Simulation summary

Crystal & Method & Remark & Result \\
\hline
GaAs (Zn doping 10^19/cm³, O doping 10^17.5/cm³, growth temp. 875°C, anion share 0.5) & VASP (PBEsol with hybrid band edges) & an upper limit & log10 of the solubility per cm³ 10.00 \\
CuBr, doped with 10^20.5 cm⁻³ Li, grown at 100 °C with anion share 1 & VASP (PBEsol with hybrid band edges) & a lower limit & log10 of the solubility per cm³ 21.50 \\
Cu$_{2}$O doped to 10^19 cm⁻³ with lithium and grown at 1020 °C with the anion chemical potential a fraction 0.25 of the way from the anion-poor to the anion-rich limit & HSE06 defect energies in mass-action equilibrium & a lower limit & log10 of the solubility per cm³ 21.50 \\
(Mg, Cl)-codoped CuGaSe$_{2}$ (10^19 and 10^18.8 cm⁻³, respectively) grown with copper share 0.1 and anion share 0.4 at 400 °C & VASP (PBEsol) & an upper limit & log10 of the solubility per cm³ 10.00 \\
CuAlS$_{2}$:Zn (N_Zn = 10^18.5 cm⁻³, T$_{growth}$ = 950 °C, anion share = 1, Cu share = 1) & VASP (PBEsol with hybrid band edges) & - & log10 of the solubility per cm³ 21.06; supersaturation -0.742 eV \\
GaAs doped to 10^19.4 cm⁻³ with beryllium and grown at 950 °C with the anion chemical potential a fraction 0.5 of the way from the anion-poor to the anion-rich limit & HSE (33% exact exchange) defect and phase energies in mass action & - & log10 of the solubility per cm³ 20.22; supersaturation -0.411 eV \\